Compound, System, Theory, Result
wurtzite BeO, "P_{Be}, in the q = +1 charge state", r2SCAN meta-GGA, P self-force constant along the softest principal axis 22.7 eV/Å²; intermediate principal on-site spring constant k_mid of phosphorus 27.7 eV/Å²; on-site IFC of P (stiffest axis) 33.5 eV/Å²
zinc blende ZnTe, "P_{Te}, in the q = -1 charge state", DFT (PBEsol), diagonal element of the isotropic on-site force-constant matrix of P 11.0 eV/Å²